Computed values

Pt₂Cu (P6₃/mmc), (0001) surface plane, 13.2 Å thick film
functional: r2SCAN+D3(BJ)-ATM
vacuum work function: 5.71 eV

PbSnSSe (Pm), V_S× center (next to 1 Pb and 2 Sn), 32-atom supercell, elemental reference states
functional: rVV10
energy of formation: 2.37 eV

Bi₆SeS₅Te₃ (Cm)
functional: HSE06+D3
mean Se–neighbor distance (3 nearest neighbors): 2.861 angstrom
mean S–neighbor distance (3 nearest neighbors): 2.875 angstrom

Ni₈Sb (I4/mmm), (001) surface plane, 3.6 Å thick film
functional: MVS
vacuum work function: 4.74 eV

21R-carborundum (R3m), Pd_Si center (site 7 of 7), dopant: Pd, 14.3%
functional: HSE06 hybrid DFT
theoretical HOMO-LUMO energy gap ΔE_HL: 0.000 eV

Bi₃SbTe₂ (C2/c), (010) surface plane, 20.9 Å thick film
functional: DFT (PBEsol)
mean density of states in a window of roughly ±0.2 eV centred on E_F: 0.539 states/eV per atom

Pt2CuAl3 (P-4m2), neutral Al-on-Pt antisite (next to 6 Al and 2 Cu), 24-atom cell, from the pure elements
functional: DFT (PBEsol)
energy of formation: 2.32 eV

ZnWN₂ (P6₃mc), Bi_W center, substitution level 1/8
functional: r2SCAN meta-GGA
energy of substitution: 8.77 eV

Y2Te3 (Fddd), (001) surface, 19.3 Å film
functional: HISS
theoretical electronic band gap: 1.73 eV

ordered PbS₀.₇₅Se₀.₂₅ (P2₁/m), (100) surface plane, 7.9 Å thick film
functional: N12-SX
EA: 2.91 eV

TaW₅Mo₆ (Immm)
functional: r2SCAN+SOC
mean density of states in a window of roughly ±0.4 eV centred on E_F: 0.433 states/eV per atom

TaNb2WS8 (R3m), neutral S vacancy (site 6 of 8), 36-atom cell
functional: HSE06+D3(BJ)
mean density of states in a window of roughly ±0.4 eV centred on E_F: 0.380 states/eV per atom

Rb₂GeCl₄Br₂ (I4/mmm)
functional: HSE06 hybrid DFT
theoretical largest eigenvalue gap in the neighborhood of the Fermi level: 2.620 eV
theoretical HOMO-LUMO energy gap ΔE_HL: 2.618 eV

trizinc dinitride (Ia-3), Li_Zn center, substitution level 1/24
functional: r2SCAN+D3(BJ)
energy of substitution: -0.45 eV

Ba₂AgAuAs₂ (P-6m2)
functional: DFT (PBEsol)
lowest q = 0 optical phonon frequency ν_opt (minus sign if imaginary): 57.75 1/cm

CaCoF₄ (I4₁/a), (001) surface plane, 10.9 Å thick film
functional: DFT (PBEsol)
maximum atom-resolved spin moment: 2.547 μB